First-principles data

HSE06 gives TiV4Nb (F-43m, cubic) (remark: without LO-TO splitting) a highest zone-center phonon of 289 cm⁻¹.